- electron ionization of gaseous SiOCl(OH) with neutral loss of SiOCl to leave OH⁺ and 2 free electrons: ωB97M-V//ωB97X-D3(BJ) (remark: not checked against measurements) thermodynamic threshold energy at 0 K 18.22 eV
- ordered Hf0.5Zr0.5O2 (Pc, monoclinic), substitutional nitrogen impurity at the oxygen site, polar orthorhombic phase, Hf and Zr in alternate (001) planes, charge +2, spin 1/2, on the O site with 2 Hf and 1 Zr at a mean 2.11 Å, about C1 symmetry, nucleus: O with 2 Hf at 2.12 to 2.28 Å and 2 Zr at 2.16 to 2.20 Å, 2.52 Å from the atom with the most spin: HSE ¹⁷O hyperfine coupling (A_xx + A_yy + A_zz)/3 -5.37 MHz, ¹⁷O anisotropic hfi parameter (A∥ − a)/2 -2.48 MHz, ¹⁷O NQCC -1.51 MHz, η_EFG 0.62, spin density integrated over the atom's Voronoi cell 0.012 electrons, atomic s spin population ρ_s (PAW sphere) 0.001 electrons
- MoSi2 (I4/mmm, tetragonal), vacancy-mediated migration of nickel, on the Mo sublattice, in a pair with one Mo vacancy: optB86b-vdW on r2SCAN geometries (remark: the same calculation in r2SCAN missed its lab check; may not be converged with the cell's size; an upper bound) extrinsic diffusion activation energy (fixed vacancy concentration) 5.50 eV
- tetragonal (P42/nmc) HfO2 with Ta on 3.12% of the cation sites and N on 1.56% of the anion sites, stress-free, one quasi-random Hf31TaO63N cell: HSE (remark: the same calculation in r2SCAN+rVV10 missed its lab check; the tetragonal cell is distorted, and is tetragonal only on average; the cell is held, and may deform if free; functionals disagree widely) mean strain-clamped static permittivity, electronic plus ionic 26.4, minimum principal static dielectric constant (clamped, constant strain) 17.3, ε_2^S (static, ε_1^S ≤ ε_2^S ≤ ε_3^S, principal values) 23.0, largest principal static dielectric constant at fixed strain 38.7
- polar orthorhombic (Pca21) HfO2 with Pb on 6.25% of the cation sites and compensating vacancies on 3.12% of the O sites, stress-free, one quasi-random Hf30Pb2O62 cell, lowest unconstrained path found for polarization reversal in 32 formula units: DFT-LDA (remark: not checked against measurements) polarisation switching barrier 29.7 meV per formula unit
- a free-standing (011) film of 8 cation layers cut from monoclinic (P21/c) HfO2, in-plane lattice relaxed, with areas as cut, bare: one-shot HSE06 on r2SCAN+rVV10 orbitals and geometries (remark: not checked against measurements) surface energy per unit area (mean of both faces) 1.59 J m⁻², relative energy ΔE referenced to monoclinic P21/c bulk 461.8 meV per cation
- clean Mo(110), reaction MoCl5 → MoCl4* + Cl* at a full inhibitor layer of acetylacetone (enol) (bound by Hacac → C5H7O2* + ½ H2; 3.3 per nm²), less one molecule per cell,, surface cell area 1.54 nm²: r2SCAN+rVV10 (remark: an unconfirmed saddle) net Bader charge of the reacting Cl atom at the TS -0.62 e
- gaseous WF2: ωB97M-V//PBE0-D3(BJ) (remark: spin-orbit coupling is treated only roughly; a ground state's spin is unsure) energy of the quintet relative to the triplet 43.4 kJ/mol, broken-symmetry singlet–triplet energy difference, E(BS singlet) − E(triplet) 34.8 kJ/mol
- amorphous SiO2 with 4.1 OH per nm², tricarbonyl(trimethylenemethane)ruthenium adsorbed on a full inhibitor layer of benzotriazole (bound by benzotriazole + OH* → C6H4N3* + H2O; 2.1 per nm²), 1.45 nm² cell: rev-vdW-DF2//r2SCAN+rVV10 (remark: not checked against measurements; one patch of a glass that a learned potential made; the slab has a lower form) adsorption energy of the intact molecule, negative when bound -0.71 eV
- InGaZnO4 (amorphous, low density, 5.53 g/cm³), defect-free quenched configuration #4: HSE06 ΔSCF on r2SCAN geometries (remark: such values missed their lab check; a learned potential made the glass) avg. O 1s − In 3d BE separation shift (sample minus In2O3 crystal) 0.21 eV, change in the site-averaged binding-energy spacing ΔE_B(O 1s − Ga 2p) on going from crystalline β-Ga2O3 to the sample -0.28 eV, avg. O 1s − Zn 2p BE separation shift (sample minus ZnO crystal) -0.32 eV
- Sc-Nb co-doped Pbcn HfO2 (3.12 cat.% Sc, 3.12 cat.% Nb), 0 GPa, Hf30ScNbO64 quasirandom supercell, single configuration: HSE06 on r2SCAN+rVV10 geometries (remark: not checked against measurements) offset of the highest occupied level from that of the polar Pca2_1 phase, aligned at the anions -0.37 eV, conduction band edge relative to that of the polar Pca21 phase, with levels aligned at the anions 0.20 eV
- 2H-MoS2 (P63/mmc), N on S's site next to interstitial H, 2H polytype, at the measured lattice, charge 0, C3v symmetry, local vibrational mode: the highest of 5, mainly a stretch of N-H: RPBE harm. freq. 3418 1/cm
- rutile GeO2, substitutional hafnium impurity at the germanium site, charge state 0: r²SCAN (remark: such values missed their lab check) initial-state ΔE_B(O 1s) w.r.t. perfect crystal (avg. of 4 atoms at r = 2.0 Å from defect center, lower-valued of 2 site types at this r) -0.36 eV, O 1s BE(defective) − BE(pristine), initial state only, 2-atom mean for the higher-valued of 2 kinds of site at 2.0 Å from the defect centre -0.16 eV, initial-state Ge 2p BE shift vs. the perfect crystal (avg. of 2 atoms, 2.9 Å from defect center) -0.07 eV, initial-state O 1s BE shift vs. the perfect crystal (avg. of 4 atoms, 3.3 Å from defect center) 0.07 eV, initial-state O 1s BE shift vs. the perfect crystal (avg. of 3 atoms, 3.5 Å from defect center) -0.07 eV, initial-state O 1s BE shift vs. the perfect crystal (avg. of 2 atoms, 5.2 Å from defect center) 0.10 eV
- single Na atom on freestanding pristine monolayer TaS2 in the 1H phase, at the relaxed adatom position: rev-vdW-DF2 atoms-in-molecules (AIM) charge on Na 0.89 e, μ_Na (Hirshfeld) 0.00 μ_B, net magnetic moment (spin) 0 μ_B, minimum Na–S separation 2.76 angstrom, minimum Na–Ta separation 3.57 angstrom
- the gas-phase ion-pair formation e⁻ + SiHMeCl → SiHMe⁺ + Cl⁻ + e⁻: B2GP-PLYP-D3(BJ)//ωB97X-D3(BJ) (remark: not checked against measurements) thermodynamic threshold energy at 0 K 8.46 eV
- Co-doped polar orthorhombic ZrO2 (Pca2₁) with Co on 3.12% of cation sites and charge-compensating vacancies on 1.56% of O sites, 0 GPa, one Zr31CoO63 quasirandom supercell, spatially uniform +P to −P switching, tetragonal pathway: GGA-PBEsol (remark: not checked against measurements) polarisation switching barrier 31.0 meV per formula unit, energy of the switched state referenced to the as-built state, dopants staying on the same sites 8.5 meV per formula unit, P_s = ΔP/2 along the c axis 49.9 μC/cm2
- SiO2 on Si(001) (model 2), O atom (bonded to 2 Si at 1.62 to 1.63 Å with an angle of 139°; 3.3 Å from the defect's centre; 1.6 Å into the amorphous SiO2 from the interface) at a Si dangling bond (backed by three Si, a centre of the Pb family) (charge 0; spin moment 1 μB; 1.3 Å into the Si from the interface) in a stack: PBEsol ΔSCF on HSE06 geometries (remark: atoms' shifts narrowly missed their lab check; one small model of the interface) contribution of initial-state effects to the oxygen 1s XPS shift compared with the same atom without the defect -0.01 eV, final-state component of the O 1s CLS vs. the same atom in the defect-free cell -0.02 eV
- gaseous Ir(NMe2)⁺, cation of: (dimethylamido)iridium: ωB97M-V//ωB97X-D3(BJ) (remark: a ground state's spin is unsure) lowest-energy spin multiplicity 2
- gas-phase ion-pair formation e⁻ + YCl3(SMe2) → YCl3⁻ + Me2S⁺ + e⁻: ωB97M-V//ωB97X-D3(BJ) (remark: not checked against measurements) thermodynamic threshold energy at 0 K 8.38 eV
- amorphous Si3N4 with areal densities of 4.3 × 10¹⁴ NH2/cm² and 4.3 × 10¹⁴ NH/cm², surface Si atom (bonded to 4 N; 3.6 Å below the adsorbate-free surface's top heavy atom) beside intact adsorbed Zr(NMe2)4, surface coverage 0.86 nm⁻²: HSE06 ΔSCF on r2SCAN+rVV10 geometries (remark: its lab check passed, but had no case like this; one small patch, and a learned potential made the glass; the surface is metastable, as it has a lower form; partly dissociated, with a bond stretched by over 18%; a bond of the surface opens) Si 2p3/2 binding energy (referenced to the vacuum level of the adsorbate-free surface, calibrated to one measured line) 105.39 eV, Si 2p3/2 relative binding energy (substrate line set to zero) 0.12 eV
- P-doped silica glass (PSG, atomic P/Si = 1/8, Si32P4O74 supercell), reaction Si-O + NH3 → Si-NH2 + H-O of one molecule with one Si-O bond, site selected as typical, Si–O distance 1.6 Å, first shell of 4 O for the attacked Si and 2 Si for the leaving O, Si–O–Si = 161°: rev-vdW-DF2 on r2SCAN+rVV10 geometries (remark: barely checked against measurements; the glass is a bond-switching model; probably about 0.2 eV too low, to judge by coupled cluster on molecules; the attacked bond doesn't fully break) E_TS (vs. free gas + empty glass) 1.92 eV, ΔE‡ relative to the molecule's lowest minimum beside the bond 2.29 eV
- the Σ43 (556)[1-10] symmetric tilt grain boundary in bcc W: r²SCAN (remark: this method missed its lab check) specific grain boundary energy 2.675 J m⁻², interfacial excess volume per unit area 0.30 angstrom
- isolated neutral Kr–Lu diatomic system, zero of energy at infinitely separated atoms, lowest electronic state obtained: scalar-relativistic r2SCAN (remark: not checked against measurements) interatomic potential at 0.35 Å 8754.5 eV, interatomic potential at 0.4 Å 5959.1 eV, interatomic potential at 0.45 Å 4197.0 eV, interatomic potential at 0.5 Å 3022.5 eV, interatomic potential at 0.6 Å 1590.8 eV, interatomic potential at 0.7 Å 887.1 eV
- dissociation of an isolated SnFI molecule into SnI and F⁻ upon capture of a free electron: ωB97M-V//ωB97X-D3(BJ) (remark: not checked against measurements) thermodynamic threshold energy at 0 K 1.61 eV
- a single Mo adatom on one layer of pseudomorphic Pd on Cu(111): r2SCAN+rVV10 (remark: this method missed its lab check on metal adatoms; a lower site may have been missed; functionals disagree on its spin; the added element's arrangement is assumed; one such structure, met by chance) adsorption energy from the free atom, once it has entered or rearranged the surface -4.712 eV
- sapphire (Al2O3), oxygen vacancy complexed with a substitutional nitrogen impurity at the oxygen site, charge 0, spin 1/2, about C1 symmetry, nucleus: Al with 5 O at 1.87 to 2.04 Å and 1 N at 1.88 Å, 5.76 Å from the atom with the most spin: DD-PBE0 on HSE06 geometries ²⁷Al nuclear quadrupole coupling constant (NQCC) -7.33 MHz, spin density integrated over the atom's Voronoi cell 0.008 electrons
- gas-phase dissociative ionization e⁻ + TaCl3(OtBu) → TaCl2(OtBu) + Cl⁺ + 2 e⁻: B2GP-PLYP-D3(BJ)//ωB97X-D3(BJ) (remark: not checked against measurements) thermodynamic threshold energy at 0 K 17.22 eV
- initially bare Ge(100), with buckled dimers (p(2×2)), after adsorbing 6.3 HF per nm², removal of one surface atom as GeF4(g), 1.28 nm² cell: r2SCAN+rVV10 (remark: not checked against measurements; a rebuilt layer, which a real surface needn't reach; an upper bound) removal energy of the most easily removed site found, with surface species providing any ligands 2.86 eV
- non-crystalline In–Ga–Zn oxide with [In]:[Ga]:[Zn] = 3:1:1, O atom (neighbours Ga at 1.88 Å (which has 4 O), Zn at 2.04 Å (3 O), In at 2.12 Å (5 O), Zn at 2.15 Å (5 O); 2.56 Å from the defect) at an O vacancy (charge 0; the missing O was bonded to 2 In and 2 Zn; nearest metals In at 1.8 Å, Zn at 2.0 Å, Zn at 2.1 Å, In at 2.4 Å and Zn at 3.2 Å): HSE06 ΔSCF on r2SCAN geometries (remark: not checked against measurements; a learned potential made the glass) O 1s BE shift vs. mean O BE of the defect-free film 0.61 eV
- gas-phase dissociation Rh(hfac)(C2H4)2 → Rh(C2H4)2 + hfac, hfac: hexafluoroacetylacetonato: r2SCAN-D4//ωB97X-D3(BJ) (remark: not checked against measurements) BDE(0 K) 4.27 eV
- La2Si2O7 in the amorphous state, reaction Si-O + H2O → Si-OH + H-O of one molecule with one Si-O bond, site-averaged over 3 representative bonds: r2SCAN on r2SCAN+rVV10 geometries (remark: barely checked against measurements; a learned potential made the glass; probably about 0.2 eV too low, to judge by coupled cluster on molecules; the search is unsure in glasses with a metal; at some sites the attacked bond doesn't fully break; a higher saddle may lie on the way; at some sites a higher saddle may lie on the way) E_TS (vs. free gas + empty glass) 1.31 eV
- gaseous IrCl2(OH), name: dichloro(hydroxo)iridium: ωB97M-V//ωB97X-D3(BJ) Ir 5d character of the excess-electron orbital in the relaxed anion 71 %, Cl 3p character of the excess-electron orbital in the relaxed anion 14 %, Ir 6s character of the excess-electron orbital in the relaxed anion 9 %, RMS radius of the excess-electron orbital in the relaxed anion 1.5 angstrom